At the PET-OMat-S (machine-learned potential) level, Zr3AlC (Cmcm, #63) shows an E_form of -0.63 eV atom⁻¹.
According to r²SCAN+SOC, SrPtIn (P31m, #157) has a mean density of states in a window of roughly ±0.4 eV centred on E_F of 0.482 states/eV per atom.
According to DFT (PBEsol), the Hf2MnIr(110) surface (P4/mmm, #123) (film thickness 11.2 Å) has a vacuum work function of 4.32 eV.
When bulk GaAs0.5Sb0.5 (alloy, F-43m) is measured, the band gap is 0.81 eV. At the HISS+SOC level, the (100) surface of Ga2AsSb (P21) (11.4 Å film) shows a calculated band gap E_g of 0.00 eV.
According to WC, MgInBi (Pnma, #62) (remark: doubtful) has a mean density of states in a window of roughly ±0.4 eV centred on E_F of 0.216 states/eV per atom.
According to HLE17, In3BiSe (P2_1/m, #11) has a calculated band gap E_g of 0.00 eV.
At the SevenNet-l3i5 (machine-learned potential) level, Ag2In3Sn3 (C222, #21) (remark: doubtful: it relaxed to a cell whose proportions differ from the given one's by over 8%) shows a volume per atom of 25.2 Å³ per atom.
At the DFT-LDA level, the Mg2Y6C(001) surface (C2/m, #12) (film thickness 22.7 Å) shows a vacuum work function of 3.74 eV.
At the HSEsol+SOC level, the ordered Ge0.25Si0.75(110) surface (I-42d, #122) (d_slab = 15.5 Å, hydrogen termination) shows a calculated band gap E_g of 1.39 eV.
According to vdW-DF2, ordered AlAs0.4Sb0.6 (Cm, #8) has a hole effective mass m_h* harmonically averaged over directions of 0.196 m_0.
According to rev-vdW-DF2, germanium at the aluminum position (Ge_Al) in MoSi2-type Au2Al (1/16 substitution) (remark: doubtful: it includes the strain energy of another functional's geometry) has an energy of substitution of 1.39 eV.
At the r²SCAN+D3(BJ) level, neutral antisite indium on the gallium sublattice (In_Ga) (site 4 of 4) in In3Ga4P3As4 (R3m, #160) (42-atom cell, chemical potentials of the pure elements) (remark: doubtful: it includes the strain energy of another functional's geometry) shows an E_f of 0.15 eV.
At the r2SCAN meta-GGA level, a neutral vacancy on the zinc sublattice (V_Zn) (site 5 of 5) in Ca2PdZn7 (P-4m2, #115) (30-atom host supercell) shows a mean density of states in a window of roughly ±0.4 eV centred on E_F of 0.381 states/eV per atom.
At the vdW-DF-cx level, the ordered Si0.5Sn0.5(001) surface (P4_322, #95) (d_slab = 4.5 Å, hydrogen termination) shows an IP of 5.51 eV.
According to SevenNet-0 (machine-learned potential), Cu substituting for Rh (8-fold site) in Sc3Rh4Ga (R-3m) (1 in 16) has an energy of substitution of 1.39 eV.
At the r²SCAN+D3(BJ)-ATM level, the Li4OBr2(100) surface (I4/mmm, #139) (film thickness 9.7 Å) shows an E_vac − E_CBM of 1.41 eV.
At the PET-MAD-S 1.6 (machine-learned potential) level, a neutral vacancy on the selenium sublattice (V_Se) (next to 2 Sb and 1 Ti) in a sheet of TiSbSe4 (36-atom cell, chemical potentials of the pure elements) shows an E_f of 0.59 eV.
According to r2SCAN meta-GGA, a neutral Al interstitial in LiHg2AlSe4 (I-4) (40-atom cell, from the pure elements) has an E_f of 1.48 eV.
At the LAK level, BaWO3 (Pm-3m, #221) shows a mean density of states in a window of roughly ±0.4 eV centred on E_F of 0.384 states/eV per atom.
At the MN15 level, CuBiO2 (Immm, #71) shows a calculated largest E_g near the Fermi energy of 3.438 eV and a calculated energy gap between occupied and unoccupied states of 3.438 eV.
According to DFT-LDA, lead at the indium position (Pb_In) (site 3 of 4) in In4Al3P3As4 (Cm, #8) (1/12 substitution) has a calculated energy gap between occupied and unoccupied states of 0.000 eV.
According to HSE06 hybrid DFT, the Sc3Pt2Al(100) surface (Immm, #71) (film thickness 5.3 Å) has a mean density of states in a window of roughly ±0.2 eV centred on E_F of 0.437 states/eV per atom.
According to DFT (PBEsol), Zr substituting for Hf (next to 10 Hf and 2 Si) in Hf8Si (I4/mmm) (1 in 24) has a mean density of states in a window of roughly ±0.4 eV centred on E_F of 0.987 states/eV per atom.
At the HSE06 hybrid DFT level, silver at the rhodium position (Ag_Rh) in Ca2RhPdSn4 (Amm2, #38) (1/4 substitution) shows an energy of substitution of 1.60 eV.
According to HSE06 hybrid DFT, Re substituting for Si in TaSi2 (P3112) (1 in 18) has an energy of substitution of 2.48 eV.
According to r2SCAN meta-GGA, the Rh2Ni3(10-11) surface (R-3m, #166) (film thickness 8.9 Å) has a nearest-neighbor distance averaged over all atoms of 2.468 Å, a z_max − z_min of the slab's atomic positions of 8.426 Å and a minimum atomic pair distance r_min of 2.377 Å.
At the r2SCAN meta-GGA level, arsenic at the selenium position (As_Se) in Ba2RuO2Se2 (C2/m, #12) (with 25% arsenic) shows a unit-cell parameter a of 12.23 Å, a b-axis length of 4.101 Å, a length of lattice vector c of 7.300 Å and a ΔV/V (per-atom volumes) of 1.718 %.
According to r2SCAN meta-GGA, S substituting for O (next to 3 Lu) in Y2LuScO6 (P-6m2) (1 in 18) has a calculated largest E_g near the Fermi energy of 3.150 eV and a calculated energy gap between occupied and unoccupied states of 3.150 eV.
At the HSE06 hybrid DFT level, the RuNi5(010) surface (Pmmn, #59) (film thickness 7.5 Å) (remark: doubtful: it includes the strain energy of another functional's geometry) shows an E_surf of 1.83 J/m2.
According to HISS, the (010) surface of Sr2HfPbO6 (P21/c) (8.8 Å film) has a calculated band gap E_g of 3.78 eV.
At the HSE06 hybrid DFT level, a neutral B vacancy (site 2 of 2) in Al3B2As5 (R3m) (70-atom cell, from the pure elements) (remark: doubtful: it includes the strain energy of another functional's geometry) shows an E_f of 1.56 eV.
According to PET-OMAD-S (machine-learned potential), neutral antisite gallium on the tin sublattice (Ga_Sn) in Y3NiGa3Sn2 (P31m, #157) (27-atom cell, chemical potentials of the pure elements) has an E_f of 0.03 eV.